DFT results

compound  symmetry  case  functional  result
MnCoGe  P63/mmc  -  PBEsol+DMFT  maximum PM-phase persistent d-shell moment 2.747 Bohr magnetons; maximum instantaneous local moment of a d shell 3.092 Bohr magnetons
barium niobium oxide Ba2Nb5O9  #123  Ru_Nb defect (5-fold site), substituted fraction x = 1/10  r2SCAN+SOC  electronic DOS in a window of about ±0.4 eV centered on the Fermi energy 0.200 states/eV per atom
ordered Hf0.5Zr0.5N  #194  -  PET-OMat-S (machine-learned potential)  isotropic shear modulus μ (Hill approximation) 159.1 GPa; Hill-averaged Young's modulus 389.9 GPa; elastic stiffness c11 452.4 GPa; elastic stiffness c12 136.5 GPa; elastic stiffness c13 129.0 GPa; elastic stiffness c33 436.4 GPa
yttrium nickel aluminum boride YNi3AlB  #191  Al_Y[0] defect (next to 6 B, 12 Ni and 2 Y), cell size N_atoms = 36  PBEsol  electronic DOS in a window of about ±0.4 eV centered on the Fermi energy 0.576 states/eV per atom